DFT results

Calculations on monoclinic Zn$_{3}$CaO$_{4}$ [Cm, #8] with DFT (r2SCAN) yield an average volume per atom of 13 A^3/atom.
Calculations on monoclinic InLa$_{4}$SbSe$_{2}$ [P2/m, #10] with DFT (PBEsol) yield an average distance from the In site to its 6 nearest neighbors of 3.202 Å.
With MS-PBEl, we obtain for orthorhombic IrTaP [Pnma, #62] (remark: doubtful: it includes the strain energy of another functional's geometry) a formation energy per atom of -0.6 eV per atom.
Calculations on trigonal Zn$_{4}$CdMgSe$_{6}$ [P3m1, #156] ([1-100] axis strained uniaxially by -1.5%) with r2SCANh yield a calculated direct band gap of 2.008 eV.
With hybrid DFT (HSE06), we obtain for BeCdSi2As4 [I-4] a calculated band-gap energy of 1.8 eV.
With PET-OMAD-S (machine-learned potential), we obtain for cubic CdO [Fm-3m, #225] (under uniaxial strain of +2.25% in the [001] direction, other dimensions fixed) a lowest optical phonon frequency at Γ (imaginary shown as negative) of 202.3 cm^-1.
With optB88-vdW, we obtain for orthorhombic GaAgNi$_{4}$ [Cmmm, #65] (remark: doubtful: it includes the strain energy of another functional's geometry) a formation energy per atom of 0.0 eV per atom.
Calculations on CrB-type VB [Cmcm] (-3% uniaxial strain along [010]) with DFT (PBEsol) yield a D(E) averaged from about 0.2 eV below to about 0.2 eV above E$_{F}$ of 0.289 states/eV per atom, a Fermi-surface average of v$_{F}$ of 3.882 10⁵ m/s, a strain energy per atom of 17.50 meV per atom and a stress along the uniaxial loading direction (positive for tension) of -21.48 GPa.
With DFT (r2SCAN), we obtain for cubic La$_{2}$CaO$_{4}$ [Fd-3m, #227] a ρ of 4.862 g/cm3, a mean NN distance of 2.392 Å, an a-axis length of 10.14 Å and an average distance from the La site to its 6 nearest neighbors of 2.438 Å.
Calculations on tetragonal Ge$_{2}$Si [I4/mmm, #139] with r2SCAN-L yield a D(E) averaged from about 0.2 eV below to about 0.2 eV above E$_{F}$ of 0.450 states/eV per atom and a Fermi-surface average of v$_{F}$ of 10.99 10⁵ m/s.
Calculations on trigonal ZnCoSr$_{2}$O$_{2}$S$_{2}$ [P3m1, #156] (fixed Sr$_{2}$CoZnO$_{2}$Se$_{2}$ cell) with DFT (PBEsol) yield a net magnetization of 0.4 μB/atom.
With hybrid DFT (HSE06), we obtain for an isolated sheet of SnWSeS$_{3}$ (remark: doubtful) a work function φ of 5.8 eV.
With DFT (PBEsol), we obtain for hexagonal InCu$_{2}$Ni$_{2}$Sb [P-6m2, #187] (remark: without LO-TO splitting) an ω$_{max}$(Γ) of 225 cm^-1.
Calculations on cubic HgSrBaGe [F-43m, #216] with PET-OMAD-S (machine-learned potential) (remark: without LO-TO splitting) yield an ω$_{max}$(Γ) of 103 cm^-1.
Calculations on orthorhombic Al$_{4}$InP$_{2}$As$_{3}$ [Imm2, #44] with GFN1-xTB (tight binding) (remark: without LO-TO splitting) yield an ω$_{max}$(Γ) of 418 cm^-1.
With DFT (r2SCAN), we obtain for trigonal GaAl$_{2}$Fe$_{3}$ [P-3m1, #164] (remark: doubtful) an elastic constant C$_{11}$ of 193.4 GPa, an elastic constant C$_{12}$ of 71.22 GPa, an elastic constant C$_{13}$ of 80.41 GPa, an elastic constant C$_{33}$ of 209.0 GPa, an elastic constant C$_{44}$ of -115.0 GPa and a μ$_{orb}$ of the most magnetic element of 0.057 μB.
With DFT (r2SCAN), we obtain for monoclinic NbFeSr$_{2}$O$_{6}$ [C2/m, #12] (remark: not the ground state) a max. atomic spin moment m$_{s}$ of 4.068 μB.
Calculations on Cd3SnO [Pm-3m] (on the lattice of Ca3SnO) with OFR2 yield a D(E) averaged from about 0.2 eV below to about 0.2 eV above E$_{F}$ of 0.431 states/eV per atom.
With mTASK, we obtain for monoclinic C$_{18}$H$_{10}$Cl$_{2}$O$_{2}$Se$_{2}$ [P2$_{1}$/c, #14] a harmonic average of the effective mass of holes over crystal directions of 2.730 m0.
Calculations on orthorhombic ZrSeTe [I2$_{1}$2$_{1}$2$_{1}$, #24] with hybrid DFT (HSE06) yield a calculated direct band gap of 2.115 eV and a median photon energy hν for optical transitions of 4.675 eV.
Calculations on rhombohedral Zn$_{4}$Co$_{3}$ [R-3m, #166] with AM05 (remark: doubtful: the cells may differ in a second way, such as a distortion that only some of them made, so their differences needn't come from the stated change) yield a D(E) averaged from about 0.2 eV below to about 0.2 eV above E$_{F}$ of 1.062 states/eV per atom.
With DFT (r2SCAN), we obtain for orthorhombic AlIn$_{2}$Sb$_{3}$ [Imm2, #44] an average volume per atom of 33 A^3/atom.
Calculations on tetragonal CO$_{2}$ [P4$_{2}$/mnm, #136] (at 3 gigapascals) with DFT (LDA) yield an average electron effective mass of 1.26 m0.
With PBEsol+U, we obtain for monoclinic CoB$_{2}$O$_{4}$ [C2/c, #15] (↑↑↓↓) a net magnetization of 0.0 μB/atom.